DFT results

At the harmonic transition-state theory on optB88-vdW//rev-vdW-DF2 level, the reaction Ru(dmpd)2* → Ru(CH3C(CH)CHC(CH2)CH3)(dmpd)* + H* on Ru(0001) precovered with 5.0 H per nm² (1.59 nm² cell, dmpd: 2,4-dimethylpentadienyl) (remark: the same calculation in rev-vdW-DF2 missed its lab check on clean surfaces' barriers; the search may have missed a lower arrangement of the layer; the barrier may be too low, as DFT didn't follow the whole path; no saddle, as the path falls straight to the products; may be too fast, as any rise to the separated fragments isn't counted) shows a log10 k_fwd (s⁻¹) at 200 °C of 13.0, a log10 k_fwd (s⁻¹) at 300 °C of 13.0 and a log10 k_fwd (s⁻¹) at 400 °C of 12.9.
According to harmonic transition-state theory on optB88-vdW//rev-vdW-DF2, CCC(C)O* dissociation into CCO* and C2* on Mo(321) (remark: the same calculation in rev-vdW-DF2 missed its lab check on barriers) has a log10 k_fwd (s⁻¹) at 200 °C of 10.5, a log10 k_fwd (s⁻¹) at 300 °C of 11.0, a log10 k_fwd (s⁻¹) at 400 °C of 11.4 and a common logarithm of the rate constant of the back reaction in s⁻¹ per site, at 300 °C and unit coverages of 5.8.
According to harmonic transition-state theory on optB88-vdW//rev-vdW-DF2, EtCp* → cyclo[C(CHCH3)CHCHCHCH]* + H* on Rh(111) (remark: the same calculation in rev-vdW-DF2 missed its lab check on barriers) has a log10 k_fwd (s⁻¹) at 200 °C of 9.4, a log10 k_fwd (s⁻¹) at 300 °C of 10.1, a log10 k_fwd (s⁻¹) at 400 °C of 10.5 and a common logarithm of the rate constant of the back reaction in s⁻¹ per site, at 300 °C and unit coverages of 6.0.
According to harmonic transition-state theory on RPBE//rev-vdW-DF2, the reaction Ir(cod)* + O* → Ir(cyclo[CCH2CH2CHCHCH2CH2CH])* + OH* on Ir(111) (cod: 1,5-cyclooctadiene) has a log10 k_fwd (s⁻¹ per site, unit coverages) at 200 °C of -0.9, a log10 k_fwd (s⁻¹ per site, unit coverages) at 300 °C of 1.5, a log10 k_fwd (s⁻¹ per site, unit coverages) at 400 °C of 3.3 and a common logarithm of the rate constant of the back reaction in s⁻¹ per site, at 300 °C and unit coverages of 6.6.